DFT results

Crystal & Symmetry & System & Functional & Result \\
\hline
orthorhombic InGaSeTe & Ima2, #46 & ε_biax = +0.75% in the (001) plane & DFT (PBE) & cell parameter a 6.640 Å; length of lattice vector b 8.505 Å; unit cell dimension c 8.346 Å; mass density 5.512 g/cm³; mean NN distance 2.736 Å; distance from tellurium to the closest atom in its first coordination shell 2.682 Å \\
GaAlP2 & R3m & at 3 GPa & r2SCAN meta-GGA & orientationally averaged effective hole mass (harmonic average) 0.289 m0 \\